compound  case  functional  remark  result
gaseous NbCl4(NCO)  name: tetrachloro(isocyanato)niobium  ωB97X-D3(BJ)  -  zero-point energy 0.520 eV; lowest harmonic wavenumber 18 cm-1; highest harmonic wavenumber 2322 cm-1
gaseous NiCl2(C2H4)⁺  doublet, rearranged, cation of: dichloro(ethylene)nickel  ωB97X-D3(BJ)  -  zero-point energy 1.577 eV
gaseous HfCpF2⁻  singlet, anion of: (cyclopentadienyl)difluorohafnium  ωB97X-D3(BJ)  -  zero-point energy 2.349 eV
gaseous Zr(NCO)4⁻  doublet, anion of: tetrakis(isocyanato)zirconium  ωB97X-D3(BJ)  -  zero-point energy 1.399 eV
gaseous BH2Me  name: methylborane  ωB97X-D3(BJ)  -  zero-point energy 1.524 eV; lowest harmonic wavenumber 173 cm-1; highest harmonic wavenumber 3153 cm-1
gaseous P(tBu)⁻  doublet, anion of: (tert-butyl)phosphorus  ωB97X-D3(BJ)  -  zero-point energy 3.274 eV
gaseous TaF5(OMe2)  name: (dimethyl ether)pentafluorotantalum  ωB97X-D3(BJ)  -  zero-point energy 2.566 eV
gaseous Re(NMe2)⁺  sextet, cation of: (dimethylamido)rhenium  ωB97X-D3(BJ)  a ground state's spin is unsure  zero-point energy 2.223 eV
gaseous SiMe2(iPr)⁻  singlet, anion of: isopropyldimethylsilicon  ωB97X-D3(BJ)  -  zero-point energy 4.505 eV
gaseous ZrBr3⁺  singlet, cation of: zirconium tribromide  ωB97X-D3(BJ)  -  zero-point energy 0.079 eV
gaseous SnCl3(OSiMe3)⁺  doublet, cation of: trichloro(trimethylsiloxo)tin  ωB97X-D3(BJ)  -  zero-point energy 3.192 eV
gaseous Sn(CH2Ph)Cl3⁺  doublet, cation of: (benzyl)trichlorotin  ωB97X-D3(BJ)  -  zero-point energy 3.335 eV
gaseous GaMe(NH2)⁻  singlet, anion of: amido(methyl)gallium  ωB97X-D3(BJ)  -  zero-point energy 1.569 eV; highest harmonic wavenumber 3653 cm-1
gaseous Pt(CO)2  name: dicarbonylplatinum  ωB97X-D3(BJ)  -  zero-point energy 0.426 eV; lowest harmonic wavenumber 18 cm-1; highest harmonic wavenumber 2258 cm-1
gaseous AlCl2(PH3)  name: dichloro(phosphine)aluminium  ωB97X-D3(BJ)  -  zero-point energy 0.825 eV; lowest harmonic wavenumber 62 cm-1; highest harmonic wavenumber 2536 cm-1
gaseous SiCl3Br⁻  doublet, anion of: bromotrichlorosilane  ωB97X-D3(BJ)  -  zero-point energy 0.141 eV; lowest harmonic wavenumber 86 cm-1; highest harmonic wavenumber 501 cm-1
gaseous MoCp(OH)2⁺  singlet, cation of: (cyclopentadienyl)dihydroxomolybdenum  ωB97X-D3(BJ)  a ground state's spin is unsure  zero-point energy 3.088 eV
gaseous GaMe2(NMe3)⁺  singlet, cation of: dimethyl(trimethylamine)gallium  ωB97X-D3(BJ)  -  zero-point energy 5.365 eV
gaseous PHEt⁻  singlet, anion of: ethylhydridophosphorus  ωB97X-D3(BJ)  -  zero-point energy 1.977 eV
gaseous InCl2(NHtBu)⁻  doublet, anion of: (tert-butylamido)dichloroindium  ωB97X-D3(BJ)  -  zero-point energy 3.791 eV
gaseous CH2NHMe⁻  singlet, anion of: methylaminomethyl radical  ωB97X-D3(BJ)  more diffuse functions might bind the anion more; the ion is at best metastable  zero-point energy 2.089 eV
gaseous ZrCl(NH2)2⁺  singlet, cation of: diamidochlorozirconium  ωB97X-D3(BJ)  -  zero-point energy 1.407 eV; lowest harmonic wavenumber 68 cm-1; highest harmonic wavenumber 3597 cm-1
gaseous AsH2(CF3)⁻  doublet, anion of: (trifluoromethyl)arsine  ωB97X-D3(BJ)  the ion is at best metastable  zero-point energy 0.695 eV; lowest harmonic wavenumber 54 cm-1; highest harmonic wavenumber 2214 cm-1
gaseous AlHCl2⁻  doublet, anion of: dichlorohydridoaluminium  ωB97X-D3(BJ)  -  zero-point energy 0.240 eV
gaseous Ag(PH3)⁺  singlet, cation of: (phosphine)silver  ωB97X-D3(BJ)  -  zero-point energy 0.745 eV; lowest harmonic wavenumber 272 cm-1; highest harmonic wavenumber 2559 cm-1
gaseous InF3(CO)  name: carbonyltrifluoroindium  ωB97X-D3(BJ)  -  zero-point energy 0.328 eV; lowest harmonic wavenumber 39 cm-1; highest harmonic wavenumber 2326 cm-1
gaseous SiH2Et2⁺  doublet, cation of: diethylsilane  ωB97X-D3(BJ)  -  zero-point energy 3.961 eV
gaseous Ca(allyl)2  name: bis(allyl)calcium  ωB97X-D3(BJ)  -  zero-point energy 3.723 eV
gaseous MoCl3(NEtMe)⁻  quartet, anion of: trichloro(ethylmethylamido)molybdenum  ωB97X-D3(BJ)  -  zero-point energy 3.104 eV
gaseous Mo(NMe2)3⁺  triplet, cation of: tris(dimethylamido)molybdenum  ωB97X-D3(BJ)  a ground state's spin is unsure  zero-point energy 6.743 eV
gaseous InCl2(OH)⁺  doublet, cation of: dichloro(hydroxo)indium  ωB97X-D3(BJ)  -  zero-point energy 0.355 eV; lowest harmonic wavenumber 63 cm-1; highest harmonic wavenumber 3656 cm-1
gaseous AlMe2(OPh)  name: dimethyl(phenoxo)aluminium  ωB97X-D3(BJ)  -  zero-point energy 4.558 eV